| Crystal | Symmetry | Case | Theory | Remark | Result |
|---|---|---|---|---|---|
| third transition state in the aqueous cleavage of the Ge-Si bond of GeH(GeH3)2-SiH3 (a cluster model of SiGe) by F⁻ | - | 3 further explicit waters, etchant at 1 mol/L, direct path with no adduct; at this point: H transfer | B3LYP-D4/C-PCM | - | Ge-Si distance (bond to the leaving group) 4.367 Å; magnitude of the imaginary frequency 1017 cm-1 |
| zinc blende Al0.67Sc0.33N with Gd on 2.08% of the cation sites | - | stress-free, one quasi-random Al31Sc16GdN48 cell | DFT (r2SCAN) | not checked against measurements | energy relative to the wurtzite phase 109.9 meV per formula unit |
| wurtzite gallium nitride | P63mc, hexagonal | Mo at an interstitial site | r2SCAN with HSE06 band edges | a lower state may be missing; less sure for a partly filled d or f shell; an unsure finite-size correction; the host's gap may be too narrow | transition level above valence band (+4/+3) 0.71 eV; transition level below conduction band (+4/+3) 2.51 eV; transition level above valence band (+3/+2) 1.55 eV; transition level below conduction band (+3/+2) 1.66 eV |
| a-InGaZnO (In:Ga:Zn = 1:1:4) | - | Zn atom (neighbours O at 1.91, 1.94, 1.97 and 2.08 Å; nearest metal Zn at 2.92 Å; 3.63 Å from the defect) at interstitial H (charge 0; as H on metal; nearest metals Zn at 1.8 Å, Zn at 1.9 Å, Zn at 2.9 Å, Zn at 2.9 Å and Ga at 3.2 Å) | DFT (r2SCAN) | a learned potential made the glass; the isotropic part lacks core polarization; this form is never the stable one in HSE06 | isotropic ⁶⁷Zn hyperfine coupling -3.0 MHz; principal ⁶⁷Zn hyperfine value (smallest in size) -0.3 MHz; principal ⁶⁷Zn hyperfine value (middle in size) -3.6 MHz; principal ⁶⁷Zn hyperfine value (largest in size) -5.0 MHz |
| elementary step CH2C* → CH2* + C* on Al3Ta(110) with Al termination | - | - | r2SCAN+rVV10//rev-vdW-DF2 | not checked against measurements | reaction energy (each species adsorbed separately) 0.99 eV |
| reaction Ru(cymene)(chd)* → Ru(cyclo[C(C(CH3)2)CHCHC(CH3)CHCH])(chd)* + H* on Ru(0001) precovered with 0.6 cymene per nm² | - | 1.59 nm² cell, chd: 1,3-cyclohexadiene, cymene: p-cymene | RPBE//rev-vdW-DF2 | the reactant is unbound in this method, so this means little | activation barrier from the adsorbed reactant 0.44 eV |
| F-terminated amorphous Al2O3 (7.2 F nm⁻²) | - | reaction Ru(tmm)(CO)3 → Ru(tmm)(CO)2* + CO (Ru(tmm)(CO)3 = tricarbonyl(trimethylenemethane)ruthenium), simulation cell cross-section 1.11 nm² | r2SCAN+rVV10 | one patch of a glass that a learned potential made; the slab has a lower form | Ru-F distance at the transition state (a bond that the reaction forms) 2.67 Å; Ru-C distance at the transition state (a bond that the reaction breaks) 2.69 Å; lower bound on the transition state's imaginary frequency 123 cm-1; zero-point correction to the transition-state energy (relative to the separated reactants) -0.01 eV |
| gaseous Nb(OMe)2⁻ | - | triplet, anion of: dimethoxoniobium | ωB97X-D3(BJ) | - | Nb-O distance (center to ligand) 1.914 Å; O-Nb-O angle 180 degrees |